free-standing (101) slab of tetragonal (P42/nmc) ZrO2 with 8 cation layers, indexed on a 3.6 × 3.6 × 5.2 Å cell, bare; r2SCAN+rVV10 (remark: not checked against measurements; the k-mesh can miss a band edge); χ (bulk CBM, two-surface average): 2.97 eV
a free-standing (001) film of 6 cation layers cut from monoclinic (P21/c) HfO2, with 1 HCl taken up on each face per 26 Å² cell; r2SCAN+rVV10 (remark: not checked against measurements; sensitive to the arrangement of H; the k-mesh can miss a band edge); χ (bulk CBM, two-surface average): 3.35 eV
a free-standing (110) film of 6 cation layers cut from polar orthorhombic (Pca21) Hf0.5Zr0.5O2, polar axis c, Hf and Zr in alternate planes, bare; one-shot HSE06 on r2SCAN+rVV10 orbitals and geometries (remark: not checked against measurements; the k-mesh can miss a band edge); χ (bulk CBM, two-surface average): 1.09 eV
a free-standing (001) film of 8 cation layers cut from anatase (I41/amd) TiO2, bare; one-shot HSE06 on r2SCAN+rVV10 orbitals and geometries (remark: not checked against measurements; one-shot gaps come out too wide in this compound; the k-mesh can miss a band edge); χ (bulk CBM, two-surface average): 3.87 eV